DFT results

According to r²SCAN, AlCu₂Fe (P4/mmm, No. 123) has a Cu 3d PDOS at EF (states/eV/Cu atom) of 0.12, a Fe 3d PDOS at EF (states/eV/Fe atom) of 1.24 and an Al 3p PDOS at EF (states/eV/Al atom) of 0.20.